compound  system  method  shortest hydrogen bond (N-H···O, from the surface's H to the acceptor) [Å]
acetylacetone (enol) adsorbed on β-Si3N4(0001) with 6.0 Si-H and 6.0 NH per nm²  intact molecule, surface coverage 0.67 nm^-2  r2SCAN+rVV10  2.14